Calculations on one impact of a neutral 5 eV H atom on rearranged form of amorphous Si3N4 with NH2 and NH (incident along the normal, aimed at a point 0.1 Å from the highest Si atom, on a line that passes 0.60 Å from H 0.7 Å above the top and 0.66 Å from N at the top, slab at 0 K, depths below the host's highest atom, negative above it) with r2SCAN molecular dynamics (remark: one trajectory, not a mean; a learned potential made the glass) yield a distance from the impinging particle to its closest neighbor after 0.3 fs of simulation time of 2.82 angstrom, a distance from the impinging particle to its closest neighbor after 2.3 fs of simulation time of 2.21 angstrom, a distance from the impinging particle to its closest neighbor after 4.4 fs of simulation time of 1.61 angstrom, a distance from the impinging particle to its closest neighbor after 6.4 fs of simulation time of 1.07 angstrom, a distance from the impinging particle to its closest neighbor after 8.5 fs of simulation time of 0.82 angstrom and a distance from the impinging particle to its closest neighbor after 8.9 fs of simulation time of 0.84 angstrom. Calculations on one impact of a neutral 50 eV Ar atom on SiO2 (α-cristobalite) (101) with 2.4 (CH3)3SiO– and 2.4 OH per nm² (incident along the normal, on a line that passes 1.79 Å from H 0.4 Å above the top and 1.19 Å from H 0.1 Å below the top, slab at 0 K, depths below the host's highest atom, negative above it) with r2SCAN molecular dynamics (remark: one trajectory, not a mean) yield a distance from the impinging particle to its closest neighbor after 0.8 fs of simulation time of 3.00 angstrom, a distance from the impinging particle to its closest neighbor after 5 fs of simulation time of 2.64 angstrom, a distance from the impinging particle to its closest neighbor after 9.2 fs of simulation time of 2.22 angstrom, a distance from the impinging particle to its closest neighbor after 13.4 fs of simulation time of 1.81 angstrom, a distance from the impinging particle to its closest neighbor after 17.7 fs of simulation time of 1.68 angstrom and a distance from the impinging particle to its closest neighbor after 22 fs of simulation time of 1.84 angstrom. Calculations on one impact of a neutral 25 eV Ar atom on rearranged form of amorphous Al2O3 with F (incident along the normal, on a line that passes 0.41 Å from Al 1.6 Å below the top and 1.94 Å from O 0.8 Å below the top, slab at 0 K, depths below the host's highest atom, negative above it) with r2SCAN molecular dynamics (remark: one trajectory, not a mean; a learned potential made the glass) yield a distance from the impinging particle to its closest neighbor after 1.2 fs of simulation time of 3.30 angstrom, a distance from the impinging particle to its closest neighbor after 7.1 fs of simulation time of 3.11 angstrom, a distance from the impinging particle to its closest neighbor after 13 fs of simulation time of 2.57 angstrom, a distance from the impinging particle to its closest neighbor after 19 fs of simulation time of 1.96 angstrom, a distance from the impinging particle to its closest neighbor after 25.4 fs of simulation time of 1.54 angstrom and a distance from the impinging particle to its closest neighbor after 28.3 fs of simulation time of 1.59 angstrom. With r2SCAN molecular dynamics, we obtain for one impact of a neutral 50 eV Ar atom on clean Mo(110) (θ_i = 55° from the normal, impact parameters b_1 = 1.26 Å and b_2 = 1.00 Å (both top-layer Mo), T_s = 0 K, depth = 0 at the topmost host atom, negative above) (remark: one trajectory, not a mean) a distance from the impinging particle to its closest neighbor after 78.8 fs of simulation time of 4.55 angstrom.